DFT results

crystal & space group & functional & result \\
\hline
HfGe$_{2}$SiO$_{8}$ & Immm, No. 71 & HSE06@PBE & calculated bandgap 3.77 eV \\
ordered CrW$_{0.5}$Mo$_{0.5}$N$_{2}$ & Cm, No. 8 & PET-OMat-S (machine-learned potential) & softest optical mode frequency at q = 0 (negative if unstable) 126.9 cm⁻¹ \\